DFT results

According to r2SCAN meta-GGA, a neutral Ti-on-Sr antisite (site 2 of 4) in Ba3Sr5Ti8O24 in P4/mmm (40-atom cell) (remark: doubtful: the cell's symmetry or starting geometry may have kept it from a lower structure) has a mean radial shift ⟨Δr⟩ of the defect's first neighbours (negative if inward) of -0.043 Å and a largest displacement of a host atom of 0.209 Å.
According to r2SCAN meta-GGA, a neutral titanium-on-gold antisite defect in Au2SnTi in No. 123 (simulation box of 32 atoms) has a mean radial shift ⟨Δr⟩ of the defect's first neighbours (negative if inward) of -0.023 Å and a largest displacement of a host atom of 0.070 Å.
According to r²SCAN+D3(BJ), a neutral O vacancy (5-fold site) in MgSnO2 in Aem2 (32-atom cell) has a mean radial shift ⟨Δr⟩ of the defect's first neighbours (negative if inward) of 0.076 Å and a largest displacement of a host atom of 0.519 Å.
At the r2SCAN meta-GGA level, a neutral missing antimony atom (site 1 of 2) in In2PSb in No. 1 (simulation box of 36 atoms) shows a mean radial shift ⟨Δr⟩ of the defect's first neighbours (negative if inward) of -0.330 Å and a largest displacement of a host atom of 0.865 Å.
According to HSE06 hybrid DFT, a neutral missing sulfur atom (next to 2 Sn and 1 Th) in Rb2S4SnTh in No. 10 (simulation box of 32 atoms) has a mean radial shift ⟨Δr⟩ of the defect's first neighbours (negative if inward) of -0.163 Å and a largest displacement of a host atom of 0.397 Å.
At the r2SCAN meta-GGA level, a neutral nitrogen-on-carbon antisite defect (site 1 of 2) in C4NZr5 in No. 71 (simulation box of 30 atoms) shows a mean radial shift ⟨Δr⟩ of the defect's first neighbours (negative if inward) of 0.012 Å and a largest displacement of a host atom of 0.019 Å.
At the r2SCAN meta-GGA level, a neutral aluminum-on-nickel antisite defect in Al9Ni2 in No. 14 (simulation box of 44 atoms) shows a mean radial shift ⟨Δr⟩ of the defect's first neighbours (negative if inward) of 0.139 Å and a largest displacement of a host atom of 0.459 Å.
According to r2SCAN meta-GGA, a neutral missing selenium atom (site 1 of 3) in BSc6Se5 in No. 12 (simulation box of 36 atoms) has a mean radial shift ⟨Δr⟩ of the defect's first neighbours (negative if inward) of -0.013 Å and a largest displacement of a host atom of 0.042 Å.